First-principles data

Calculations on Sr2MnTcO6 (No. 164) with r²SCAN+U yield a cell volume per atom of 12 Å³/atom. Calculations on HeSiO2 (No. 152) with PBE0 yield a calculated minimum direct energy gap of 9.97 eV, a ρ_calc of 2.56 g/cm3 and a formation energy ΔEcp relative to the most competing phases of 130 meV atom⁻¹. With DFT (r2SCAN), we obtain for TiBe2Ga (No. 225) a magnetic moment of 0.0 Bohr magnetons per atom. With r²SCAN+rVV10, we obtain for CsFeCu3As2 (No. 11) (remark: the magnetic order is undecided) a largest local moment of 2.96 μB, a net magnetization of 0.00 T, an absolute value of the spin polarization at EF of 0.0 % and an E(lowest non-FM order) − E(FM) of -1 meV per magnetic atom. Calculations on Ca2Al2O5 (No. 26) with hybrid DFT (HSE06) yield a calculated electronic band gap of 5.1 eV. With DFT (r2SCAN), we obtain for Rb2C2O4 (No. 65) a magnetic moment of 0.0 Bohr magnetons per atom. With DD-r²SCANH with spin-orbit coupling, we obtain for Li2LuScO4 (No. 13) a minimum direct energy gap less the fundamental gap with the dielectric-dependent hybrid DD-r²SCANH of 0.05 eV. With DFT (r2SCAN), we obtain for ordered Ba0.5Sr0.5F2 (No. 123) a ρ_calc of 4.64 g/cm3, a formation energy ΔEcp relative to the most competing phases of 16 meV atom⁻¹ and an atomisation energy per atom of 5.42 eV per atom. Calculations on Rb2CoCrS4 (No. 12) with r²SCAN+rVV10 yield a cell volume per atom of 26 Å³/atom. With r²SCAN+D4, we obtain for Si2OF6 (No. 12) a magnetic moment of 0.0 Bohr magnetons per atom. With DFT (r2SCAN), we obtain for Li2NiHfO4 (No. 119) a cell volume per atom of 9 Å³/atom. With DFT-PBE, we obtain for Sr2Si (No. 129) a ρ_calc of 3.22 g/cm3, a formation energy ΔEcp relative to the most competing phases of 88 meV atom⁻¹ and an atomisation energy per atom of 2.88 eV per atom. Calculations on LuBiO2I2 (P4mm) with r²SCAN+rVV10 yield a magnetic moment of 0.0 Bohr magnetons per atom. With r²SCAN+D4, we obtain for TiIrBi (No. 216) a formation energy from the elements of -0.6 eV per atom. With DFT (r2SCAN), we obtain for BiRhS (No. 198) a magnetic moment of 0.0 Bohr magnetons per atom. With r²SCAN+rVV10, we obtain for Mn7Cu2Bi8 (No. 164) a largest local moment of 4.10 μB, a net magnetization of 0.81 T, an absolute value of the spin polarization at EF of 56 % and an E(lowest non-FM order) − E(FM) of 96 meV per magnetic atom. Calculations on ThCuGa (P63/mmc) with DFT (r2SCAN) yield a cell volume per atom of 21 Å³/atom. With DFT (r2SCAN), we obtain for BaMg2Cu2Sn2 (R-3m) a ρ_calc of 5.43 g/cm3, a formation energy ΔEcp relative to the most competing phases of 201 meV atom⁻¹, an atomisation energy per atom of 3.04 eV per atom and a density of states at the Fermi level of 0.36 per eV per atom. Calculations on Gd2NiCuGe2 (No. 26) with DFT (r2SCAN) yield a largest local moment of 7.07 μB, a net magnetization of 0.00 T, an absolute value of the spin polarization at EF of 0.0 % and an E(lowest non-FM order) − E(FM) of -9 meV per magnetic atom. Calculations on Li2Mg4GeAs2 (P3m1) with hybrid DFT (HSE06) yield a calculated electronic band gap of 0.9 eV. With DFT (r2SCAN), we obtain for CsPdAgAs2 (P21/m) an incompressibility of 16 GPa. With DFT (r2SCAN), we obtain for Ti2CO (No. 141) a ρ_calc of 5.16 g/cm3, a formation energy ΔEcp relative to the most competing phases of 26 meV atom⁻¹, an atomisation energy per atom of 6.89 eV per atom and a density of states at the Fermi level of 0.38 per eV per atom. With DFT (r2SCAN), we obtain for Rb5NiO2 (No. 71) a cell volume per atom of 38 Å³/atom. With hybrid DFT (HSE06), we obtain for BiSnBr2 (No. 164) a calculated electronic band gap of 0.4 eV.